Al2SiO5 on GaN(0001), Ga atom (bonded to 1 F at 1.84 Å and 3 N at 1.92 to 1.94 Å; bonded to the added F; 1.0 Å into the GaN from the interface at the Ga face (0001) of GaN) at a Ga dangling bond (backed by three N) with added F (charge 0; 0.2 Å into the GaN from the interface at the Ga face (0001) of GaN) in a stack / HSE06 (remark: one small model of the interface) / IAO atomic charge of gallium in the electronic ground state: 0.99 e